| formula | space group | system | functional | remark | result |
|---|---|---|---|---|---|
| (10-10) surface of β-Si3N4 covered with NH2 (4.5 nm⁻²) and NH (4.5 nm⁻²) | - | reaction N-H* + WF6 → N-WF5* + HF (first ligand exchange), 1.32 nm² supercell | r2SCAN+rVV10 | this method missed its lab check on barriers; other bonds change too | activation energy from the adsorbed state 0.97 eV; energy of the activated complex with the isolated reactants taken as zero -0.32 eV; reverse activation energy relative to the adsorbed products 1.06 eV; maximum rise in energy from any state to a later one on the full reaction and desorption profile 0.97 eV |
| reaction MoH2Cp2* → MoHCp2* + H* on Mo(321) precovered with 1.8 (Cp) per nm² | - | surface cell area 1.67 nm² | harmonic transition-state theory on RPBE//rev-vdW-DF2 | an adsorbate's ring lies on the surface, and has nearly left its metal; an adsorbed state may be short-lived; it may split as it lands; may be too fast, as any rise to the separated fragments isn't counted | log10 k_fwd (s⁻¹) at 200 °C 13.0; log10 k_fwd (s⁻¹) at 300 °C 13.1; log10 k_fwd (s⁻¹) at 400 °C 13.1 |
| Ru | P63/mmc | Si-Si pair (Si on Ru's site), 96-site supercell, 2.84 Å apart, on lattice sites 2.65 Å apart, sharing 4 host neighbours | r2SCAN meta-GGA | this method missed its lab check on indium's pairs in Cu and Ag; the interaction reaches far, so further shells and periodic images may matter; may not be converged with the k-mesh | binding energy of the complex (positive if association is favoured) -0.008 eV |
| Al(N(CH3)2)2Cl* → Al(N(CH3)2)2* + Cl* on the Al-terminated NiAl(100) surface | - | - | optB88-vdW//rev-vdW-DF2 | this method puts whole depositions too far uphill | surface reaction energy ΔE, each adsorbate in its own cell 0.26 eV |
| orthorhombic Si2CN4 | Aea2 | hafnium replacing silicon | r2SCAN meta-GGA | this charge state isn't settled | Bader charge of the Hf atom in charge state -3 2.45 e |
| amorphous In-Zn oxide (In:Zn = 1:2) | - | O atom (of a hydroxyl; neighbours Zn at 2.01 Å (which has 3 O), In at 2.12 Å (5 O), In at 2.62 Å (7 O); H at 0.993 Å; 0.99 Å from the defect) at an O vacancy holding two H (charge +2; as one H on metal and a hydroxyl; the missing O was bonded to 1 In and 3 Zn; nearest metals Zn at 1.9 Å, Zn at 2.0 Å, In at 2.2 Å, Zn at 2.2 Å and Zn at 2.8 Å) | r2SCAN meta-GGA | not checked against measurements; a learned potential made the glass; without the cell's charged background, about 0.2 eV higher per unit of positive charge; with the core hole its sign may differ | initial-state oxygen 1s core-electron binding energy minus its mean value in the film without defects 0.66 eV; initial-state O 1s core-level binding energy shift relative to the same atom in the defect-free structure 0.56 eV |
| hydroxylated anatase TiO2(001) with 4.7 terminal OH/nm² after adsorption of 4.7 HF/nm² | - | removal of one surface atom as TiF4(g), 1.28 nm² surface cell | HSE06//r2SCAN+rVV10 | not checked against measurements; a rebuilt layer, which a real surface needn't reach; an upper bound | energy required for removal at the least strongly held site found, any ligands being taken from the surface 3.29 eV |
| an intermediate of the gas-phase ligand exchange Mo(N(CH3)2)4 + AlH3 → MoH(N(CH3)2)3 + AlH2(N(CH3)2) | - | singlet, with both the old and the new bonds | ωB97X-V | - | Mo–N distance (bond broken in the reaction) 2.13 Å; Mayer bond order of the Mo–N bond broken in the reaction 0.56; Al–H distance (bond broken in the reaction) 1.65 Å; Mayer bond order of the Al–H bond broken in the reaction 0.61; Mo-H bond distance (bond that forms during the reaction) 1.96 Å; MBO of the Mo–H bond that forms in the reaction 0.30 |
| monoclinic ZrO2 | - | vacant oxygen site next to silicon replacing zirconium, charge +1, spin 1/2, on the O site with 3 Zr at a mean 2.09 Å, about C1 symmetry, nucleus: O with 3 Zr at 2.05 to 2.13 Å, 3.49 Å from the atom with the most spin | r2SCAN on HSE06 geometries | this charge is never the stable one; in a test radical the isotropic part was over 25% off the all-electron value | a_iso(¹⁷O) -11.5 MHz; ¹⁷O dipolar hyperfine coupling T (A∥ = a_iso + 2T) -3.66 MHz |
| dimerized Si(100) (2×1) fully covered by NH2/H pairs, one per dimer, with the NH2 groups in line along one side of the row | - | N atom (bonded to 2 C and Zr; accepting an H bond from N; one of 4 alike) of intact adsorbed Zr(NMe2)4, θ = 0.85 nm⁻² | r2SCAN+rVV10 | - | internuclear distance of the nitrogen-carbon bond 1.45 Å; internuclear distance of the nitrogen-zirconium bond 2.11 Å; accepted H-bond length (H···acceptor, N donor) 2.13 Å; z coordinate relative to the highest non-hydrogen atom of the slab without adsorbate 2.2 Å |
| hydroxylated α-Al2O3(0001), with 15.3 bridging OH per nm² | - | band of the symmetric C-H stretch of CH2 bonded to two C (one mode per cell) at the reacting site after the step Ru(chd)(CO)3 → Ru(chd)(CO)2* + CO (chd = 1,3-cyclohexadiene), 1.4 nm² cell | rev-vdW-DF2 | the product may have lower forms | d_avg of the bonds involved in the stretching mode 1.107 Å |
| vacancy-compensated La-doped Pca2₁ Hf0.25Zr0.75O2, La on 6.25% of cation sites and vacancies on 1.56% of O sites | - | unstressed, one Zr23Hf7La2O63 SQS, uniform polarization inversion, SA-type oxygen displacement across the cation planes, Pbcm structure on the path | r2SCAN+rVV10 | - | mean anion displacement between the two polarization states, relative to the cations 0.698 Å; mean effective charge of an anion over its switching displacement -2.03 e |
| V_O with 2 added H near the m-HfO2(001)/a-SiO2 interface | - | 0.7 Å from interface 1, on the monoclinic HfO2 side | TASK | one site in one model; the passivant doesn't stay bonded at the defect; a nearby site is lower; a lower state of another sort isn't counted; its depth differs with its charge; the same calculation in HSE06 missed its lab check | trap energy above the monoclinic HfO2 valence band, +4/+2 transition 1.95 eV |
| the reaction O2* → 2 O* on Rh(211) precovered with 1.7 (MeCp) per nm² | - | 1.78 nm² cell | RPBE//rev-vdW-DF2 | not checked against measurements; the layer rearranges into a lower form than its reference; it may split as it lands; the layer has a lower arrangement that the search missed | surface reaction energy ΔE, each adsorbate in its own cell -2.14 eV |
| rutile GeO2 | P4_2/mnm | cobalt interstitial | DD-RSH-CAM | a lower state may be missing; less sure for a partly filled d or f shell; the host's gap may be too wide; this method missed its lab check | transition level ε(3+/2+) measured from the VBM 1.24 eV; transition level ε(3+/2+) measured down from the CBM 3.96 eV; transition level ε(2+/+) measured from the VBM 4.66 eV; transition level ε(2+/+) measured down from the CBM 0.53 eV |
| a CuInP2S6-type monolayer of AgLaP2Se6 | - | uniform polarization reversal at fixed lattice | PBEsol in Quantum ESPRESSO on VASP's geometries | not checked against measurements | switching energy barrier 222.21 meV per 10-atom cell |
| Sb_i in a-SiBCN:H (8% H) | - | averaged over the lowest-energy site in each cell | r2SCAN+rVV10 on r2SCAN geometries | not checked against measurements; the glass is a bond-switching model; the guest binds to a flaw of the glass in some cells; an electronic state is unsure; charge or spin leaves the guest in some cells | transition level ε(+/0) measured from the VBM 0.69 eV |
| inward diffusion of H at the Si-terminated (10-11) facet of the hexagonal phase of MoSi2 | - | θ_H = 1.4 atoms/nm², lowest surface minimum → lowest subsurface minimum ≤ 2.15 Å deep, tunneling excluded | rev-vdW-DF2 + harmonic transition-state theory | not checked against measurements | rate constant at 200 °C expressed as log₁₀(k/s⁻¹) 1.9; rate constant at 300 °C expressed as log₁₀(k/s⁻¹) 3.9; rate constant at 400 °C expressed as log₁₀(k/s⁻¹) 5.4 |
| wurtzite GaN | P63mc | Ca on Ga's site next to Li on Ga's site, charge -2, spin 1/2, about Cs symmetry, nucleus: Ca with 5 N at 2.19 to 2.93 Å, part of the defect, 2.19 Å from the atom with the most spin | HSE06 hybrid DFT | - | ⁴³Ca nuclear quadrupole coupling constant 1.93 MHz; η_EFG 0.56; Voronoi spin population of the atom 0.043 electrons; N_s↑ − N_s↓ in the atom's PAW sphere 0.009 electrons; integrated p spin density inside the atomic PAW sphere 0.011 electrons; N_d↑ − N_d↓ in the atom's PAW sphere 0.028 electrons |
| amorphous In-Ga-O with In:Ga = 1:5 | - | In atom (bonded to 6 O; 3.01 Å from the defect) at interstitial H (charge -1; as a hydroxyl; nearest metals Ga at 2.4 Å, In at 2.6 Å, Ga at 2.7 Å, Ga at 2.9 Å and Ga at 2.9 Å) | LAK on r2SCAN geometries | such values missed their lab check, which had only other elements; a learned potential made the glass; metals trap two of the electrons, and in HSE06 such forms are almost never as stable as charge +1; the sign means little, as η is near 1 | ¹¹⁵In NMR quadrupolar coupling parameter C_Q 155 MHz |
| gas-phase ligand-exchange reaction W(CH3)6 + GeH4 → WH(CH3)5 + GeH3CH3 | - | - | transition-state theory with Eckart tunneling on r2SCAN-D4//ωB97X-D3(BJ) | not checked against measurements | log10 k at 100 °C (high-pressure limit, k in cm³ molecule⁻¹ s⁻¹) -27.7; log10 k at 200 °C (high-pressure limit, k in cm³ molecule⁻¹ s⁻¹) -25.0; log10 k at 300 °C (high-pressure limit, k in cm³ molecule⁻¹ s⁻¹) -23.2; log10 k at 400 °C (high-pressure limit, k in cm³ molecule⁻¹ s⁻¹) -21.9 |
| AlSb (F-43m) with C on 3.12% of the Al sites (5.4×10²⁰ cm⁻³) | - | periodic array of neutral dopants, at the undoped r2SCAN+rVV10 lattice, no spin-orbit coupling | r2SCAN meta-GGA | not checked against measurements | calculated VBM-referenced mean energy of the in-gap impurity band (IB) 0.66 eV; calculated low-energy edge of the impurity band in the forbidden gap, measured from the VB top 0.27 eV; calculated E_max(in-gap impurity band) − E_v 0.75 eV; electron filling of the in-gap dopant band 53 %; C site-projected character of the impurity band (IB) within the bandgap 16 %; contribution of the atoms neighboring C to the in-gap impurity band 46 % |
| ferroelectric LiNbO3 | R3c | Co on Nb's site | DD-RSH-CAM | this charge state isn't settled | closest cobalt–oxygen distance, charge state -1 1.83 Å; cobalt displacement from the lattice site in the -1 charge state 0.17 Å; closest cobalt–oxygen distance, charge state -3 2.04 Å; cobalt displacement from the lattice site in the -3 charge state 0.06 Å; closest cobalt–oxygen distance, charge state -4 2.03 Å; cobalt displacement from the lattice site in the -4 charge state 0.05 Å |
| hexagonal Ti2AlN | P6_3/mmc | boron trapped by the aluminum vacancy, B coordinated by 6 Al and 6 Ti, vacancy formation energy included, B referenced to α-rhombohedral boron and removed Al to elemental Al | PBEsol on rescaled r2SCAN geometries | not checked against measurements | heat of solution without zero-point correction 2.23 eV |